| crystal | symmetry | case | theory | remark | result |
|---|---|---|---|---|---|
| AlNiPtCo(11-20) surface | #160 | 4.0 Å thick film | PBEsol | - | nearest-neighbor distance averaged over all atoms 2.375 Å; film thickness (nucleus to nucleus) 2.938 Å; minimum nearest-neighbour distance 2.146 Å |
| In2Sc2S(11-20) surface | #166 | 3.5 Å thick film | r²SCAN | - | nearest-neighbor distance averaged over all atoms 2.626 Å; film thickness (nucleus to nucleus) 2.171 Å; minimum nearest-neighbour distance 2.486 Å |
| Cr2LaP2(101) surface | #139 | 10.7 Å thick film | PBEsol | doubtful | nearest-neighbor distance averaged over all atoms 2.434 Å; film thickness (nucleus to nucleus) 9.686 Å; minimum nearest-neighbour distance 2.288 Å |
| TaNb5W2 | I4/mmm | (100) surface, 11.4 Å film | r²SCAN | - | nearest-neighbor distance averaged over all atoms 2.749 Å; film thickness (nucleus to nucleus) 9.112 Å; minimum nearest-neighbour distance 2.682 Å |
| Y5SnSe4 | I4/m | (100) surface, 9.2 Å film | r²SCAN | - | nearest-neighbor distance averaged over all atoms 2.799 Å; film thickness (nucleus to nucleus) 8.431 Å; minimum nearest-neighbour distance 2.717 Å |
| NiPd4Fe4(001) surface | #139 | 7.2 Å thick film | r²SCAN | - | nearest-neighbor distance averaged over all atoms 2.516 Å; film thickness (nucleus to nucleus) 5.459 Å; minimum nearest-neighbour distance 2.446 Å |
| CuAu I(101) surface | - | 11.1 Å thick film | r²SCAN | - | nearest-neighbor distance averaged over all atoms 2.667 Å; film thickness (nucleus to nucleus) 8.998 Å; minimum nearest-neighbour distance 2.647 Å |
| Zn2SnSiAs4 | I-42m | (100) surface, 11.4 Å film | HSE06 | - | nearest-neighbor distance averaged over all atoms 2.434 Å; film thickness (nucleus to nucleus) 11.43 Å; minimum nearest-neighbour distance 2.380 Å |
| Nb2O3(001) surface | #15 | 9.2 Å thick film | r²SCAN | - | nearest-neighbor distance averaged over all atoms 2.007 Å; film thickness (nucleus to nucleus) 8.059 Å; minimum nearest-neighbour distance 1.871 Å |
| Ge3N4 | - | (0001) film, about 8 Å thick, with P for the outermost N | PBEsol | - | nearest-neighbor distance averaged over all atoms 1.839 Å; z_max − z_min of the atomic positions 8.644 Å; separation between a replacement atom and the closest atom in the rest of the thin film 2.344 Å |
| HfCu2P2(10-11) surface | #164 | 8.6 Å thick film | r²SCAN | - | nearest-neighbor distance averaged over all atoms 2.333 Å; film thickness (nucleus to nucleus) 8.493 Å; minimum nearest-neighbour distance 2.249 Å |
| Hg2CdSe2Te(100) surface | #36 | 19.8 Å thick film | r²SCAN | - | nearest-neighbor distance averaged over all atoms 2.669 Å; film thickness (nucleus to nucleus) 18.04 Å; minimum nearest-neighbour distance 2.561 Å |
| B2 ErZn | Pm-3m | (110) surface, 9.9 Å film | PBEsol | - | nearest-neighbor distance averaged over all atoms 2.968 Å; film thickness (nucleus to nucleus) 7.513 Å; minimum nearest-neighbour distance 2.949 Å |
| Al3GaAsSb3(11-20) surface | #156 | 4.3 Å thick film | r²SCAN | - | nearest-neighbor distance averaged over all atoms 2.532 Å; film thickness (nucleus to nucleus) 2.791 Å; minimum nearest-neighbour distance 2.389 Å |
| Hf2Nb2C3 | C2/m | (001) surface, 10.7 Å film | r²SCAN | - | nearest-neighbor distance averaged over all atoms 2.155 Å; film thickness (nucleus to nucleus) 8.942 Å; minimum nearest-neighbour distance 2.033 Å |
| Mo2SSeTe2 | #8 | two-dimensional structure, 3-layer | HSE06+D3 | - | nearest-neighbor distance averaged over all atoms 2.506 Å; z_max − z_min of the atomic positions 17.56 Å; mean interlayer spacing ⟨d⟩ 6.885 Å |
| NiRu2Sc3(110) surface | #123 | 9.0 Å thick film | r²SCAN | - | nearest-neighbor distance averaged over all atoms 2.660 Å; film thickness (nucleus to nucleus) 6.772 Å; minimum nearest-neighbour distance 2.580 Å |
| LaNiCuSi2 | P4/nmm | (100) surface, 4.1 Å film | r²SCAN | - | nearest-neighbor distance averaged over all atoms 2.425 Å; film thickness (nucleus to nucleus) 3.163 Å; minimum nearest-neighbour distance 2.250 Å |
| Ru2TaTi3(110) surface | #123 | 8.6 Å thick film | r²SCAN | - | nearest-neighbor distance averaged over all atoms 2.594 Å; film thickness (nucleus to nucleus) 6.571 Å; minimum nearest-neighbour distance 2.524 Å |
| SrTe3(100) surface | #113 | 15.5 Å thick film | PBEsol | - | nearest-neighbor distance averaged over all atoms 3.061 Å; film thickness (nucleus to nucleus) 15.38 Å; minimum nearest-neighbour distance 2.934 Å |
| Ta8Co | I4/mmm | (110) surface, 13.5 Å film | r²SCAN | - | nearest-neighbor distance averaged over all atoms 2.729 Å; film thickness (nucleus to nucleus) 11.25 Å; minimum nearest-neighbour distance 2.565 Å |
| Rh5Cr2(001) surface | #15 | 10.1 Å thick film | r²SCAN | doubtful | nearest-neighbor distance averaged over all atoms 2.557 Å; film thickness (nucleus to nucleus) 9.655 Å; minimum nearest-neighbour distance 2.480 Å |
| NbZr3C2N2(11-20) surface | #187 | 6.3 Å thick film | r²SCAN | - | nearest-neighbor distance averaged over all atoms 2.138 Å; film thickness (nucleus to nucleus) 4.841 Å; minimum nearest-neighbour distance 2.056 Å |
| InNiY2 | - | thin film exposing the (110) face, roughly 7 angstroms thick, using the ordered phase's crystallographic axes, outermost indium atoms replaced by gallium | PBEsol | - | nearest-neighbor distance averaged over all atoms 2.892 Å; z_max − z_min of the atomic positions 4.810 Å; separation between a replacement atom and the closest atom in the rest of the thin film 3.083 Å |